Formula  Space group  System  Method  Remark  Longest Rh bond length in the first coordination shell [Å]
Ru2Rh  Cmcm  -3% biaxial strain in the (100) plane  r²SCAN  doubtful  2.763